Computed values

SevenNet-0 (machine-learned potential) run on BaSnNb₂O₆ in P4/mmm, -3% biaxial strain in the (001) plane finished: energy relative to the unstrained structure = 27.91 meV per atom, mean in-plane stress σ_∥ (positive = tensile) = -11.26 GPa